cubic Y3Sc2Ga3O12 [Ia-3d], temperature: 300 by Boltzmann equation in PET-MAD, on a structure that the potential relaxed and DFT didn't => Tr(κ_L)/3 at 300 K (BTE, ML interatomic potential) 6.70 W/m-K, lattice thermal conductivity along the most conductive direction at 300 K from the Boltzmann transport equation with a machine-learned potential 6.70 W/m-K, lattice thermal conductivity along the least conductive direction at 300 K (BTE, machine-learned potential) 6.70 W/m-K, lattice thermal conductivity anisotropy ratio κ_max/κ_min at 300 K (BTE, machine-learned potential) 1.00, average lattice thermal conductivity without isotope scattering at 300 K from the Boltzmann transport equation with a machine-learned interatomic potential 6.71 W/m-K, average phonon linewidth-to-frequency ratio at 300 K from the Boltzmann transport equation with a machine-learned interatomic potential 1.70 %; vs experiment: thermal conductivity = 8.3 W/(m K) (garnet, single crystal, 300 K, undoped)
orthorhombic ScAlGe [Cmcm] by phonons alone in r2SCAN, at 300 K => electron λ_mfp (300 K, r2SCAN) 11.3 nm
LaBi2 [Cmce] by DFT (r2SCAN) => logarithmic moment ω_log of the Eliashberg spectral function at the r2SCAN level 7.0 meV, electron–phonon coupling constant times mean square phonon energy 26 meV²
monoclinic Li5Al10Nb3V2N20(100) surface [P2_1] by DFT (r2SCAN) => surface formation energy 1.79 J m⁻²
CaLaC4 [P4/mmm] by DFT (r2SCAN) => mean atomic volume 16.6 A^3/atom
α-GeTe by Boltzmann equation in r2SCAN+rVV10 => off-diagonal share of the lattice thermal conductivity at 300 K from r2SCAN Boltzmann transport 1.92 %, ratio of maximum to minimum directional lattice thermal conductivity at 300 K from the Boltzmann transport equation with the r2SCAN functional 1.66, r2SCAN BTE phonon thermal conductivity κ_ph in the direction of poorest heat conduction at 300 K 2.77 W/m-K, mean phonon Γ/ω at 300 K (r2SCAN BTE) 1.54 %, average κ_lat (r2SCAN+vdW, 300 K) 3.99 W/m-K; vs experiment: thermal conductivity = 7 W/(m K) (300 K)
zinc blende CdTe [F-43m] by r2SCAN+rVV10 => E_form -0.52 eV atom⁻¹; vs experiment: formation enthalpy = -102 kJ/mol (293 K)
trigonal ordered Sr0.5Ca0.5In2As2 [P-3m1] by DFT (r2SCAN) => E_form -0.79 eV atom⁻¹